{"compound": "Zr-Ni-Ga compound Zr4NiGa", "space_group": "I422", "method": "GGA-PBEsol", "lattice parameter a [Å]": 6.672, "c lattice constant [Å]": 5.028}
{"compound": "Cu4In3AlSe8 (copper indium aluminum selenide)", "space_group": "P1", "system": "Zn atom occupying an In lattice site (site 1 of 3), 1/6 substitution", "method": "GGA-PBEsol", "theoretical HOMO-LUMO gap [eV]": 0.000}
{"compound": "Pt-Pd-Cu compound PtPd3Cu3", "space_group": "R-3", "system": "(0001) surface, 8.7 Å thick", "method": "HSE", "remark": "doubtful: it includes the strain energy of another functional's geometry", "γ_surf [J/m²]": 1.42}
{"compound": "MgGa", "space_group": "P-6m2", "system": "(11-20) surface, 6.3 Å film", "method": "HSE", "remark": "doubtful: it includes the strain energy of another functional's geometry", "γ_surf [J/m²]": 0.67}
{"compound": "tetragonal PdO", "space_group": "P42/mmc", "system": "neutral F interstitial, 32-atom cell, O-rich", "method": "GGA-PBEsol", "defect formation enthalpy ΔHf [eV]": 0.00}
{"compound": "AgAlSSe", "space_group": "Cc", "method": "r²SCAN", "Debye temperature derived from elastic moduli [K]": 244.8}
{"compound": "LaTlI (lanthanum thallium iodide)", "system": "Ra atom occupying a La lattice site in a sheet, 1/8 substitution", "method": "HISS", "workfunction [eV]": 4.50}
{"compound": "Hf3Ti2Ge3", "space_group": "P63/mcm", "method": "optB88-vdW", "D(E) averaged from about 0.4 eV below to about 0.4 eV above EF [states/eV per atom]": 0.556}
{"compound": "Mg-Pd-Bi compound MgPd5Bi", "space_group": "P4/mmm", "system": "neutral Pd monovacancy (10-fold site), vs. pure elements, 28 atoms/cell", "method": "r²SCAN", "defect formation enthalpy ΔHf [eV]": 1.10}
{"compound": "PbFCl-type gadolinium oxychloride", "method": "LDA", "net magnetization [Bohr magnetons per atom]": 2.33}
{"compound": "Ta3NbC4 (tantalum niobium carbide)", "space_group": "R-3m", "system": "Ti atom occupying a Ta lattice site (site 3 of 3), 16.7% Ti-doped", "method": "r²SCAN", "lattice parameter a [Å]": 3.149, "c lattice constant [Å]": 61.67, "⟨d⟩ from the doped site to its 6 NNs [Å]": 2.206, "volume change per atom [%]": -0.985}
{"compound": "YTlSSe", "space_group": "P63mc", "system": "P atom occupying a Se lattice site, 1/8 substitution", "method": "r2SCAN+rVV10", "remark": "doubtful: it includes the strain energy of another functional's geometry", "substitution energy E_sub [eV]": 2.69}
{"compound": "MnGe4Se5", "system": "film, in (100) orientation,, roughly 9 angstroms thick", "method": "SOGGA", "ionization potential (IP) [eV]": 4.06}
{"compound": "pyrochlore La2Ir2O7", "method": "HSEsol", "D(E) averaged from about 0.4 eV below to about 0.4 eV above EF [states/eV per atom]": 0.327}
{"compound": "ZrMnFeP2 (zirconium manganese iron phosphide)", "space_group": "I-4m2", "system": "Ti atom occupying a Zr lattice site, 1/5 substitution", "method": "r2SCAN+SOC", "substitution energy E_sub [eV]": 0.99}
{"compound": "W-Al compound WAl5", "space_group": "P6322", "system": "Sb atom occupying a W lattice site, 1/8 substitution", "method": "GGA-PBEsol", "substitution energy E_sub [eV]": 3.59}
{"compound": "Ti-Ta-W-Ru compound TiTaWRu", "space_group": "P4mm", "system": "(1 1 0) surface, 17.7 Å thick", "method": "HSE", "D(E) averaged from about 0.2 eV below to about 0.2 eV above EF [states/eV per atom]": 0.594}
{"compound": "Ta-W-Mo compound Ta4WMo5", "space_group": "P4/mmm", "system": "(1 1 0) surface, 9.0 Å thick", "method": "r2SCAN+SOC", "remark": "doubtful: it includes the strain energy of another functional's geometry", "γ_surf [J/m²]": 2.98}
{"compound": "W2V2S7Se", "space_group": "P3m1", "system": "neutral vanadium antisite on the W site (site 2 of 2), 36-atom simulation cell", "method": "HSE06+D3(BJ)", "D(E) averaged from about 0.4 eV below to about 0.4 eV above EF [states/eV per atom]": 0.106, "spin polarization ratio near the Fermi energy [%]": 6.71, "total magnetic moment per cell [Bohr magnetons]": 6.119, "maximum local spin moment [Bohr magnetons]": 1.089}
{"compound": "ZrCoSi", "space_group": "Pnma", "system": "Al substituting for Si, 1 in 8", "method": "HSE", "substitution energy E_sub [eV]": 1.28}
{"compound": "NaCdAs", "space_group": "F-43m", "system": "(110) surface, 13.8 Å film", "method": "LDA", "γ_surf [J/m²]": 0.54}
{"compound": "MnFeSi2 (manganese iron silicide)", "space_group": "P4/mmm", "system": "neutral Fe antisite on the Mn site, 32-atom simulation cell", "method": "r²SCAN", "average outward breathing displacement of the defect's nearest neighbours [Å]": 0.004, "max. displacement of host atoms [Å]": 0.015}
{"compound": "TiTa2V3C3", "space_group": "P3m1", "method": "MS2", "D(E) averaged from about 0.4 eV below to about 0.4 eV above EF [states/eV per atom]": 0.545}
{"compound": "Sc-Pd-Sn compound Sc2Pd3Sn2", "space_group": "R3m", "system": "neutral Sc monovacancy (11-fold site), vs. pure elements, 28 atoms/cell", "method": "GGA-PBEsol", "defect formation enthalpy ΔHf [eV]": 3.05}
{"compound": "AlInSi2S6", "space_group": "P312", "method": "r2SCAN+D3(BJ)", "directional harmonic mean hole mass ⟨1/mh*⟩⁻¹ [m0]": 1.855, "isotropic shear modulus μ (Hill approximation) [GPa]": 21.87, "isotropic Young's modulus in the Voigt–Reuss–Hill (VRH) scheme [GPa]": 55.38, "energy relative to the composition-weighted average of InSiS3 and AlSiS3 in their P-31m forms [meV per atom]": 9.077, "VRH Poisson's ratio": 0.266}
{"compound": "Cu-Ga-Al compound CuGaAl", "space_group": "P4/nmm", "system": "(1 0 0) surface, 22.4 Å thick", "method": "r2SCAN+D3(BJ)", "workfunction [eV]": 4.58}
{"compound": "V2Ir9Ni", "space_group": "P4/mmm", "system": "neutral Ni vacancy, 48-atom cell", "method": "mBEEF", "D(E) averaged from about 0.4 eV below to about 0.4 eV above EF [states/eV per atom]": 0.849}
{"compound": "HfSTe", "space_group": "P2/m", "method": "rVV10", "formation energy from the elements [eV per atom]": -1.21}
{"compound": "PuSb", "space_group": "Fm-3m", "system": "(001) surface, 12.3 Å film", "method": "GGA-PBEsol", "net magnetization [Bohr magnetons per atom]": 2.51}
{"compound": "YTiGe (yttrium titanium germanide)", "space_group": "I4/mmm", "system": "neutral Ge antisite on the Ti site, vs. pure elements, 30 atoms/cell", "method": "SevenNet-l3i5 (machine-learned potential)", "defect formation enthalpy ΔHf [eV]": -0.01}
{"compound": "barium thioaluminate", "space_group": "P4/nbm", "system": "(1 0 0) surface, 3.8 Å thick", "method": "r2SCAN+SOC", "theoretical direct gap Eg,dir [eV]": 3.502, "expt.": "bulk BaAl2S4 (cubic, Pa-3): band gap = 4.1 eV"}
{"compound": "TeSe2", "space_group": "C2", "system": "Ga substituting for Te, 1 in 8", "method": "r2SCAN+D3(BJ)", "lattice parameter a [Å]": 7.364, "b-axis length [Å]": 4.277, "c lattice constant [Å]": 5.342, "⟨d⟩ from the doped site to its 2 NNs [Å]": 2.458, "volume change per atom [%]": -3.444}